First-principles data

L21 Pd2MnAl by r2SCAN meta-GGA → epitaxial strain on silicon (001) at the optimal symmetry-conserving lattice match 11.5 %, smallest commensurate supercell area on Si(001) with at most 2% strain 74 Å², misfit strain ε on Si(001) (optimal simple match with symmetry preserved) 11.5 %, ε_misfit on Si(001) (best simple lattice match) 11.5 %
K6BeMoO4F6 in R3m by HSE06 hybrid DFT → calculated band-gap energy 6.57 eV
Co2O(PO4) in I41/amd by r2SCAN meta-GGA → atomic volume 10.7 Å³ per atom
CaMgFeAs2 in P3m1 by r2SCAN meta-GGA → ρ_calc 4.13 g/cc, cohesion energy 3.61 eV atom⁻¹
TiMn2Be in Fm-3m by r2SCAN meta-GGA → maximum local moment m_max 2.62 Bohr magnetons, magnetization 0.92 T, modulus of the electron spin polarization P(EF) 72 %
L21 Co2TiGe by r2SCAN meta-GGA → ρ_calc 8.10 g/cc, energy relative to competing phases -50 meV atom⁻¹, cohesion energy 5.01 eV atom⁻¹, total density of states (TDOS) at EF 0.20 per eV per atom
LaMnSiF in P4/nbm by r2SCAN meta-GGA → net magnetic moment μ 0.00 Bohr magnetons per atom
CrMoO3 in R-3 by HSE06 hybrid DFT → ΔEf -2.02 eV atom⁻¹
Sr2FeZn3As4 in P3m1 by r2SCAN meta-GGA → misfit strain ε on Ni(111) (optimal simple match with symmetry preserved) 1.6 %
LiCl in P63mc by r2SCAN meta-GGA → net magnetic moment μ 0.00 Bohr magnetons per atom
SrTc2O6 in P42/mnm by r2SCAN meta-GGA → net magnetic moment μ 0.00 Bohr magnetons per atom
Ba2Co2O5 in P4/mmm by r2SCAN meta-GGA → maximum local moment m_max 2.60 Bohr magnetons, magnetization 0.00 T, modulus of the electron spin polarization P(EF) 0.0 %
CsCl-type HfOs by r2SCAN meta-GGA → ρ_calc 17.93 g/cc, energy relative to competing phases -236 meV atom⁻¹, cohesion energy 8.01 eV atom⁻¹, total density of states (TDOS) at EF 0.13 per eV per atom
MnBe in Pm-3m, compare: mixture by RPBE → RPBE equilibrium volume 10.26 Å³ per atom, formation energy computed using the RPBE functional -0.122 eV atom⁻¹, RPBE max. site moment 2.46 Bohr magnetons
Ba2MgO2Cl2 in I4/mmm by r2SCAN meta-GGA → net magnetic moment μ 0.00 Bohr magnetons per atom
Cs2Mn3Te4 in Ibam by r2SCAN meta-GGA → ΔEf -0.97 eV atom⁻¹
Mg2NiCo2Se5 in P-4m2 by r2SCAN meta-GGA → maximum local moment m_max 2.39 Bohr magnetons, magnetization 0.00 T, modulus of the electron spin polarization P(EF) 0.0 %, energy advantage of parallel spin alignment over the best alternative arrangement -114 meV per magnetic atom
MnBiAsO in P4/nmm by r2SCAN+rVV10 → maximum local moment m_max 3.84 Bohr magnetons, magnetization 0.00 T, energy advantage of parallel spin alignment over the best alternative arrangement -494 meV per magnetic atom
RaFe2As2 in I4/mmm by r2SCAN meta-GGA → ΔEf -0.62 eV atom⁻¹
Mn3O4 in I41/amd by r2SCAN+U → ΔEf -2.06 eV atom⁻¹; vs expt.: formation enthalpy = -2.0548 eV/atom (298 K)
Li2MgF4 in Imma by HSE06 hybrid DFT → calculated band-gap energy 9.84 eV
SrZn(CO3)2 in P-4n2 by HSE06 hybrid DFT → calculated smallest direct gap 5.55 eV
BaYMgO2(BO3) in P4bm by HSE06 hybrid DFT → calculated band-gap energy 5.60 eV
Mn4PCl5 in I41/amd by r2SCAN+U → ρ_calc 3.32 g/cc, energy relative to competing phases -25 meV atom⁻¹
ThMnGeO in P4/nmm by r2SCAN+rVV10 → ρ_calc 8.91 g/cc, energy relative to competing phases 12 meV atom⁻¹, cohesion energy 6.15 eV atom⁻¹, total density of states (TDOS) at EF 0.04 per eV per atom
Mn2IrTe in P4/nmm by r2SCAN meta-GGA → ρ_calc 8.74 g/cc, cohesion energy 4.41 eV atom⁻¹, total density of states (TDOS) at EF 0.635 per eV per atom
calcite-type FeBO3 by r2SCAN+U → net magnetic moment μ 0.00 Bohr magnetons per atom
Mn4Ir2TlTe2 in I4/mmm by r2SCAN meta-GGA → net magnetic moment μ 0.00 Bohr magnetons per atom
MnCoRh3Be in P4/nmm by r2SCAN meta-GGA → ρ_calc 9.63 g/cc, energy relative to competing phases 40 meV atom⁻¹, cohesion energy 5.00 eV atom⁻¹, total density of states (TDOS) at EF 0.65 per eV per atom
SrTcO3 in Pm-3m by r2SCAN meta-GGA → atomic volume 12.4 Å³ per atom
FeF3 in P-62c by r2SCAN+U → ρ_calc 3.90 g/cc, energy relative to competing phases 121 meV atom⁻¹; vs expt.: FeF3 (hexagonal): density = 3.52 g/cm³
Sc2CBr in R3m by r2SCAN meta-GGA → ρ_calc 4.40 g/cc, cohesion energy 5.40 eV atom⁻¹, total density of states (TDOS) at EF 0.391 per eV per atom